DFT results

1. hexagonal Sr6GaN5 (space group P63/mcm, no. 193), 300 K: DFT (r2SCAN) median free path (heat carriers) 23 nm, median speed (heat carriers) 2.6 km/s, median lifetime (heat carriers) 7.9 ps
2. LaGaOS2 (space group Pca21), at 600 K: DFT (r2SCAN) cubic forces at classical thermal displacements percent of harmonic 24, four phonon percent of heat carrying phonons scattering 9, tunnelling percent of conductivity 11